Calculated properties

| Formula | Case | Method | Remark | ΔEB(O 1s, initial state) with respect to the pristine-film O average [eV] | Initial-state ΔBE(O 1s) vs. the same atom without the defect [eV] |
|---|---|---|---|---|---|
| a-InGaZnO4 (cooling rate 270 K/ps) | O atom (bonded to 1 In, 1 Ga and 2 Zn; 3.70 Å from the defect) at an O vacancy (charge +2; the missing O was bonded to 1 In and 2 Zn; nearest metals Zn at 2.6 Å, Zn at 2.7 Å, In at 3.1 Å, Zn at 3.5 Å and Ga at 3.6 Å) | DFT-r2SCAN | not checked against measurements; a learned potential made the glass; includes a lasting rearrangement of the glass; without the cell's charged background, about 0.2 eV higher per unit of positive charge; with the core hole its sign may differ | 0.10 | 0.00 |